First-principles data

1. zircon-type hafnium silicate, defect pair of N substituting for O and Al substituting for Si, charge +1, spin 1/2, about C1 symmetry, nucleus: O with 1 N at 1.43 Å, 1 Si at 1.75 Å and 2 Hf at 2.42 to 2.43 Å, 1.43 Å from the atom with the most spin: HSE06 hybrid DFT (remark: this charge is never the stable one) isotropic ¹⁷O hyperfine coupling a -11.3 MHz, axial ¹⁷O hyperfine coupling b (A∥ = a + 2b) -11.5 MHz, quadrupole coupling eQVzz/h of ¹⁷O -12.2 MHz, field-gradient asymmetry η 0.60, net spin on the atom (in its Voronoi cell) 0.051 electrons, net s spin on the atom (in its PAW sphere) 0.001 electrons
2. ordered AlSb0.5As0.5 (P-4m2), Re substituting for Al, chemically ordered alloy: DD-RSH-CAM distance from the Re atom to its nearest neighbour, As (charge +2) 2.43 Å, displacement of the Re atom from the lattice site (charge +2) 0.13 Å, distance from the Re atom to its nearest neighbour, As (charge +1) 2.47 Å, displacement of the Re atom from the lattice site (charge +1) 0.24 Å, distance from the Re atom to its nearest neighbour, As (charge 0) 2.42 Å, displacement of the Re atom from the lattice site (charge 0) 0.07 Å
3. N substituting for O near the a-Al2O3/a-InGaZnO4 interface, 0.6 Å into the amorphous InGaZnO4 from interface 2, at a site bonded to 1 Al + 1 Ga + 1 In, Fermi level at the VBM of amorphous InGaZnO4, against N2 molecules and O2 molecules: HISS (remark: one site in one model; not checked against measurements) formation energy (charge 0) 4.94 eV, formation energy (charge -1) 7.85 eV
4. bare monoclinic ZrO2(-111), etch step NF3(g) → 2 F (each on 1 Zr) + F (on 2 Zr) + N (on 1 O), which forms NO, with the surface's Zr-O and Zr-O parted, where the NO is held as a cation (NF3 breaking its N-F bond), 1.33 nm² cell: transition-state theory on r²SCAN+rVV10 (remark: not checked against measurements) log10 of the rate of crossing the barrier in s⁻¹ (from the gas at 1 Torr, per free site, 25 °C) 4.7, log10 of the rate of crossing the barrier in s⁻¹ (from the gas at 1 Torr, per free site, 250 °C) 3.4, log10 of the rate of crossing the barrier in s⁻¹ (from the gas at 1 Torr, per free site, 600 °C) 2.9, log10 of the rate constant of crossing the barrier in s⁻¹ (from the adsorbed state, 25 °C) 8.5, log10 of the rate constant of crossing the barrier in s⁻¹ (from the adsorbed state, 250 °C) 10.1, log10 of the rate constant of crossing the barrier in s⁻¹ (from the adsorbed state, 600 °C) 11.0
5. α-cristobalite SiO2(101) slab with 4.9 single Si–OH groups per square nanometer of surface, reaction Al-O-H* + SiMe3(NMe2) → Al-O-SiMe3* + HNMe2 (next cycle's ligand exchange; following O-H* + AlMe3 → O-AlMe2* + CH4 and then O-AlMe2* + H2O → O-AlMe(OH)* + CH4 and then O-AlMe(OH)* + H2O → O-Al(OH)2* + CH4; the grafted Al is bonded to one O and one OH of the surface), simulation cell of area 1.63 nm²: r²SCAN+rVV10 (remark: the saddle covers only a later part of the step; the starting surface has a lower form) H-N distance at the transition state (a bond that the reaction forms) 1.02 Å, Si-O distance at the transition state (a bond that the reaction forms) 1.83 Å, H-O distance at the transition state (a bond that the reaction forms) 1.05 Å, O-H distance at the transition state (a bond that the reaction breaks, shorter of two) 1.47 Å, O-H distance at the transition state (a bond that the reaction breaks, longer of two) 2.41 Å, Si-N distance at the transition state (a bond that the reaction breaks) 2.08 Å
6. solid Os(C5Me5)(C6H9O) (C6H9O has SMILES C=C(C)C=C(C)[O-]), molecular crystal, space group P212121, 4 formula units per primitive cell, hypothetical packing copied from the Ru analogue: PBE0-D4//rev-vdW-DF2 (remark: the same calculation in rev-vdW-DF2 missed its lab check on differences between like compounds) static sublimation energy (no vibrations) 100.0 kJ/mol, sublimation enthalpy at 298 K (estimated as the static energy minus 2RT) 95.0 kJ/mol, D4 dispersion part of the static sublimation energy 105.7 kJ/mol
7. adsorbate-free Rh(111), Cl atom (bonded to W, and to 2 Rh of the surface; one of 2 alike) of intact adsorbed WCl5, at a coverage of 1.01/nm²: RPBE ΔSCF on r²SCAN+rVV10 geometries (remark: not checked against measurements; includes a rearrangement of the slab; may be in another magnetic state; at best metastable, as a reacted form is lower) core-level Cl 2p3/2 binding-energy shift (relative to Cl bonded to H in gaseous HCl, after adding the adsorbate-free surface's work function) -3.72 eV
8. Al1 Ir1 (Pm-3m), Ar interstitial defect, Ar dissolved from Ar gas into its most stable position, adjacent to 4 Al and 2 Ir: r2SCAN meta-GGA (remark: not checked against measurements; the real crystal is probably full of vacancies, unlike this ideal one; the small cell strains the interstitial, raising its energy) solution energy (without zero-point energy) 15.08 eV, solution energy (with zero-point energy) 15.14 eV
9. wurtzite aluminum nitride, defect pair of a vacancy on the Al sublattice and Be substituting for Al, charge -1, spin 3/2, about Cs symmetry, nucleus: Al with 4 N at 1.87 to 1.91 Å, 1.87 Å from the atom with the most spin, mean of 2 alike: r²SCAN on HSE06 geometries (remark: a state with opposed spins is lower; the ground state is unsure) net spin on the atom (in its Voronoi cell) -0.001 electrons
10. amorphous 2:1:2 indium-gallium-zinc oxide, In atom (with a share of the trapped electrons; neighbours O at 2.28, 2.29, 2.34 and 2.42 Å; H at 2.30 Å; nearest metal Zn at 2.81 Å; 1.68 Å from the defect) at an O vacancy with one H 2.1 Å away (charge -1; as H on metal; the missing O was bonded to 3 In and 1 Zn; the metals nearest to the vacant site are Zn at 1.7 Å, In at 1.7 Å, In at 2.1 Å, In at 2.6 Å and Zn at 3.6 Å): LAK ΔSCF on r²SCAN geometries (remark: not checked against measurements; a learned potential made the glass; it may ionize in a larger cell; metals trap two of the electrons, and in HSE06 such forms are almost never as stable as charge +1; without the cell's charged background, about 0.2 eV higher per unit of positive charge) core-level In 3d binding-energy shift (relative to its element's mean in the defect-free film) -0.12 eV
11. ferroelectric orthorhombic hafnium oxide, defect pair of Sr substituting for Hf and N substituting for O, charge +2, at a 3-fold site of O, C1 symmetry, local vibrational mode: the 2nd highest of 2, an asymmetric O-N-O stretch: PBEsol at r²SCAN's lattice (remark: its lab check passed, but had no case like this) harmonic wavenumber 968 cm-1
12. amorphous-phase GeS2, one NH3 molecule, at one cell's bottleneck, in a ring of 9 Ge and 9 S atoms, centred 2.21 Å from the nearest atom of the undisturbed glass, closest contact N to Ge 2.17 Å: r²SCAN on r²SCAN+rVV10 geometries (remark: not checked against measurements; a learned potential made the glass; a lower path may be missing; the top is approximate, as no saddle converged) barrier to permeation (highest point of the easiest path through the glass, relative to the free gas) 0.06 eV, barrier to diffusion (highest point of the easiest path through the glass, relative to the lowest site) 1.10 eV
13. Rh2 Si1 (Pnma), structure type Co2Si, b < a < c, shear plane (010), shear direction [100], all other σij = 0: r2SCAN meta-GGA lowest phonon frequency (of the zone-centre optical modes, negative if imaginary, at 12.2% shear strain) 2.31 THz
14. a single Cu adatom on Ta(110) with Mn in a quarter of its top layer: transition-state theory on RPBE with PBEsol's prefactor (remark: not checked against measurements; the clean slab's structure differs between functionals; the added element's arrangement is assumed; the prefactor is assumed, and may be tenfold off) rate per path of exchange with a surface atom (25 °C) 1.2e-06 s⁻¹, rate per path of exchange with a surface atom (100 °C) 0.0055 s⁻¹, rate per path of exchange with a surface atom (250 °C) 85 s⁻¹, rate per path of exchange with a surface atom (400 °C) 18000 s⁻¹
15. intermediate IM2 in the W-O bond-breaking reaction of HF2⁻(aq) with the WO3 model cluster WO2(OH)-OWO2OH, 1 further explicit water, etchant at 1 mol/L, a path on which the metal first binds the new group; at this point: with the bond whole and a new group other than water on the metal: ωB97M-V/SMD//B3LYP-D4 W-O Wiberg bond order (bond to the leaving group) 0.67, intrinsic atomic orbital charge on the central W 2.12 e, intrinsic atomic orbital charge on the leaving O -0.82 e
16. Au (gold) (Fm-3m), Ni on Au's site at the 1/2⟨110⟩ 60° dislocation, slip vector 1/2⟨110⟩ on (111), line sense along ⟨110⟩, one defect per 8.7 Å of dislocation length: DFT (PBEsol) distance from Ni to its nearest atom (in the bulk) 2.82 Å, Löwdin charge of Ni (in the bulk) 0.17 e